First-principles data

formula, symmetry, method, result
FeS2O8, P1, r2SCAN+U, effective DOS Nv (T = 300 K) 3.6e+20 per cm³; E(VB) − E(VB−1) in the spin channel of the valence-band maximum 0.01 eV; magnitude of the VBM offset between spin channels 0.21 eV
ScAgBaTe2Se, Cmcm, r2SCAN+rVV10, Bader volume averaged over Ag sites 20.6 Å^3; Bader volume averaged over Ba sites 27.2 Å^3; Bader volume averaged over Sc sites 12.1 Å^3; Bader volume averaged over Te sites 40.1 Å^3; Bader volume averaged over Se sites 30.4 Å^3
K3PO4, Pnma, r2SCAN, incompressibility 43 GPa
Rh3MoV2, P4/mmm, r2SCAN, vanadium electric field gradient (Vzz) 1.27 ×10²¹ V/m²; quadrupole asymmetry parameter for vanadium 0.00; absolute value of eQV_zz/h at the vanadium nucleus 1.60 MHz; highest NQR transition frequency for V 0.343 MHz